DFT results

| Formula | Space group | Case | lab value | Theory | Remark | Result |
|---|---|---|---|---|---|---|
| zinc phosphide | Pn-3m, No. 224 | using the Zn3As2 cell parameters | unstrained Zn3P2 (P42/nmc): band gap = 1.5 eV (300 K, direct) | DFT-PBEsol | - | computed E_gap 0.0 eV |
| CdZnSn2O6 | R3, No. 146 | - | - | DFT-PBEsol | - | CBM effective mass 0.16 m_0 |
| SnSi3Ge4 | Amm2 | -3% biaxial strain in the (001) plane | - | GFN1-xTB (tight binding) | - | computed E_gap 0.0 eV |
| WTiO4 | P2_1/c, No. 14 | - | - | DFT-PBE | - | DOS within ~0.4 eV of E_F 0.532 states/eV per atom |
| SrGaAl2Si | P-3m1, No. 164 | - | - | WC | - | DOS within ~0.2 eV of E_F 0.309 states/eV per atom |
| Ga6P4SbAs | Pm, No. 6 | - | - | PET-MAD-S 1.6+D3(BJ) (machine-learned potential) | - | E_form -0.4 eV atom⁻¹ |
| Sc2InGaO6 | P-3m1, No. 164 | - | - | DFT-r2SCAN | without LO-TO splitting | highest phonon wavenumber at q = 0 (without LO–TO splitting) 668 cm⁻¹ |
| Fe3PtPd4Ni4 | Pmm2, No. 25 | [100]–[010] shear strain: +0.75% | - | MACE-MPA-0 (machine-learned potential) | - | energy relative to the unstrained structure 0.254 meV per atom; shear stress component 0.819 GPa |
| Sb2SSeI2 | - | sheet, -3% biaxial strain in its plane | - | PBE+D3(BJ) | doubtful | direction-averaged hole mass m_h (harmonic mean) 0.891 m_0 |
| NbSbBr | P3m1, No. 156 | - | - | PBE+D3(BJ) | - | cell volume per atom 23 A^3/atom |
| V4Mn2O9F3 | Amm2, No. 38 | - | - | PBE+U | - | E_form -2.5 eV atom⁻¹ |
| Co11ZnO16 | P-4m2, No. 115 | - | - | PBE+U | - | cell volume per atom 10 A^3/atom |
| AlPO4 | I-4 | - | - | optB88-vdW | - | CBM effective mass 0.57 m_0 |
| TaFe2 | Fd-3m, No. 227 | - | TaFe2 (P63/mmc): formation enthalpy = -57.8 kJ/mol | DFT-PBE | doubtful: it includes the strain energy of another functional's geometry | E_form -0.2 eV atom⁻¹ |
| Sc2Ti2O7 | C2/m, No. 12 | biaxially strained by +1.5% in the (010) plane | - | rigid-ion Morse (force field) | - | cell volume per atom 13 A^3/atom |
| YNi2Si2 | I4/mmm, No. 139 | biaxially strained by +0.75% in the (001) plane | - | DFT-PBEsol | - | DOS within ~0.2 eV of E_F 0.590 states/eV per atom; energy relative to the unstrained structure 1.135 meV per atom; average in-plane stress (tensile positive) 1.718 GPa |
| rocksalt yttrium nitride | - | -3% axial strain in the [110] direction | - | MACE-MPA-0 (machine-learned potential) | - | energy relative to the unstrained structure 12.98 meV per atom; uniaxial stress σ (positive in tension) -9.521 GPa |
| Bi2AlGaO6 | R3, No. 146 | - | - | MACE-MPA-0 (machine-learned potential) | - | Voigt–Reuss–Hill shear modulus 48.71 GPa; Hill-averaged Young's modulus 127.7 GPa; stiffness matrix element C11 240.0 GPa; stiffness matrix element C12 111.4 GPa; stiffness matrix element C13 37.72 GPa; stiffness matrix element C33 188.5 GPa |
| senarmontite (antimony trioxide) | - | - | - | DFT (LDA) | - | CBM effective mass 0.67 m_0 |
| HfPtSe2Te2 | P2/m, No. 10 | under 3 GPa | - | DFT-r2SCAN | - | maximum distance from Pt to its first-shell neighbors 2.759 angstrom; change in cell volume -9.422 % |
| InBeN | Cmce, No. 64 | - | - | DFT-PBEsol | - | DOS within ~0.4 eV of E_F 0.097 states/eV per atom; Voigt–Reuss–Hill shear modulus 51.42 GPa; Hill-averaged Young's modulus 127.5 GPa |
| TaNb2V3N6 | Pm, No. 6 | -2% axial strain in the [010] direction | - | DFT-PBEsol | - | computed E_gap 0.0 eV |
| TiWS3Se | P3m1, No. 156 | - | - | TPSS | - | computed E_gap 0.0 eV |
| MnCuZnAl | P4mm | at 12 GPa | - | DFT-r2SCAN | - | net spin moment 0.6 μ_B/atom |
| SnHfO3 | Pm-3m, No. 221 | - | - | DFT-PBEsol | - | E_form -2.5 eV atom⁻¹ |
| alpha-quartz germanium dioxide | - | biaxially strained by +2% in the (10-10) plane | - | mBJ | doubtful | direction-averaged hole mass m_h (harmonic mean) 7.274 m_0 |
| Pb4SSe3 | Pmm2 | - | - | DFT-r2SCAN | - | cell volume per atom 29 A^3/atom |
| delafossite copper gallium oxide | R-3m, No. 166 | - | - | DFT-PBEsol | - | CBM effective mass 0.47 m_0 |
| AgGaOTe | R3m, No. 160 | - | - | DFT (LDA) | doubtful | maximum distance from Ag to its first-shell neighbors 3.261 angstrom |
| LuMo6S8 | R-3, No. 148 | - | a = 9.08, c = 11.15 Å (rhombohedral, hexagonal axes) | DFT (LDA) | - | lattice constant a 8.889 angstrom; lattice parameter c 11.13 angstrom; D_calc 6.585 g/cm3; average nearest-neighbor distance 2.408 angstrom |
| K2TaNbO6 | R3m, No. 160 | biaxially strained by +1.5% in the (0001) plane | - | DFT-PBE | - | energy relative to the unstrained structure 4.583 meV per atom; average in-plane stress (tensile positive) 3.861 GPa |
| strontium manganite | I4/mcm, No. 140 | using the CaMnO3 cell parameters | - | RPBE | - | net spin moment 0.0 μ_B/atom |